{"compound": "Ti₄V₇MoO₂₈", "space_group": "P1", "method": "HSEsol", "heat of formation [eV/atom]": -2.64}
{"compound": "MgBi₂", "space_group": "C2/m", "method": "r²SCAN+rVV10", "heat of formation [eV/atom]": -0.05}
{"compound": "Re₃Fe", "space_group": "I4/mmm", "method": "DFT-r2SCAN", "heat of formation [eV/atom]": 0.11}
{"compound": "Er₅Tl₃", "space_group": "I4/mcm", "method": "r²SCAN+rVV10", "heat of formation [eV/atom]": -0.43}